At the rev-vdW-DF2 level, the AlCl₂I adsorbate on the Al/Ir-terminated IrAl(110) facet shows a r(Al–I) within the adsorbate of 3.00 Å.
At the rev-vdW-DF2 level, Al(CH₃CH(CH₂)CH₃)2I adsorbed on a (110)-oriented, aluminum-terminated Al₃Ta substrate (remark: some starts fell apart, so it may be short-lived) shows a r(Al–I) within the adsorbate of 2.88 Å.